{"formula": "ZnZrNb2O8", "sg": "P2", "case": "niobium monovacancy (VNb), Wyck. 1d, x/a = 0.5, y/b = 0.89, z/c = 0.5", "xc": "HSE06", "remark": "further charges may be stable", "(+3/0) transition level above the valence band [eV]": 1.00, "(+3/0) transition level below the conduction band [eV]": 3.86, "(0/-1) acceptor level above the valence band [eV]": 1.94, "(0/-1) acceptor level below the conduction band [eV]": 2.91, "(-1/-5) transition level above the valence band [eV]": 2.30, "(-1/-5) transition level below the conduction band [eV]": 2.56}
{"formula": "KAl2Br7", "sg": "P21/c", "case": "(001)-oriented surface, terminated by Al over Br, from the bulk band edges", "xc": "HSE06", "ionisation energy [eV]": 7.87}
{"formula": "CuInSeS", "sg": "Cc", "case": "magnesium on the copper site (MgCu), in the growth limit that most favours this defect", "xc": "r2SCAN with HSE06 band edges", "formation energy in the +1 charge state with the Fermi level at the valence band maximum [eV]": -0.28, "formation energy in the 0 charge state with the Fermi level at the valence band maximum [eV]": 0.71}
{"formula": "CdSnSbP", "sg": "Cc", "case": "tin-on-cadmium antisite defect (SnCd), in the growth limit that most favours this defect", "xc": "r2SCAN+rVV10 with HSE06 band edges", "remark": "further charges may be stable", "defect formation energy with EF halfway between the VBM and CBM [eV]": 0.69}